When in-plane Cl_Se + V_Se pair in a suspended 2H-MoSe2 monolayer is calculated with rev-vdW-DF2, the thermodynamically stable charge state with the Fermi level at mid-gap is 0.00 e. We ran DFT-HSE06 on interstitial Mo inside the layer in free-standing monolayer 2H-WS2 (remark: a charge is only barely stable) and found that its thermodynamically stable charge state with the Fermi level at mid-gap is 0.00 e, its highest stable charge state is 1 e and its lowest accessible stable charge state q is -1 e.